crystal & case & theory & total IAO charge on the outer water molecules [e] \\
\hline
Ce(C4H5NO4)(H2O)6⁺ (aq) & tricapped trigonal prismatic, doublet, ligand bound by 1 amine N and 2 carboxyl O; ligand, in any protonation state: iminodiacetate & ωB97M-V/SMD//B3LYP-D4 with 12 explicit outer waters & 0.12 \\
[Pt(C3H4N2)2(H2O)2]²⁺ complex in water & square planar, singlet, ligand bound by 2 ring N, protonated at ring N ×2; ligand, in any protonation state: imidazole & ωB97M-V/SMD//B3LYP-D4 with 12 explicit outer waters & 0.48 \\
[Ag(CH2N5)(OH)]− in water & linear, singlet, ligand bound by 1 ring N; ligand, in any protonation state: 5-aminotetrazolate & ωB97M-V/SMD//B3LYP-D4 with 12 explicit outer waters & -0.39 \\
aqueous [Mn(C2O4)(H2O)4]⁺ & octahedral, quintet, ligand bound by 2 carboxyl O; ligand, in any protonation state: oxalate & ωB97M-V/SMD//B3LYP-D4 with 12 explicit outer waters & 0.51 \\